Within DFT-PBEsol, the cubic IrFeTi2 (110) surface (space group Fm-3m) (film thickness 8.5 Å) is found to have a mean NN distance of 2.509 angstrom, an extent of the slab's atomic coordinates along the surface normal of 6.520 angstrom and a min. internuclear distance of 2.373 angstrom. The neutral Ta_Mo defect in trigonal ordered TaW1.5Mo0.5N3 (space group P3m1) (supercell size: 48 atoms) was studied in r2SCAN+SOC, where its electronic DOS in a window of about ±0.4 eV centered on the Fermi energy equals 0.533 states/eV per atom. monoclinic ordered MgGeSeS0.5Te1.5 (space group Cm) was studied in DFT (r2SCAN), where its formation enthalpy equals -0.44 eV/atom. Within DFT-PBEsol, orthorhombic GaPt2Sc2 (space group Immm) is found to have a formation enthalpy of -1.07 eV/atom.